formula, space group, theory, result
B1 Br1 H4 Tl2, No. 160, G0W0 with spin-orbit coupling, computed band gap 4.35 eV
Na1 Pd3 Sb2, No. 183, PBEsol with the coupling to phonons, Sommerfeld coefficient γ 8.36 mJ/(mol K²)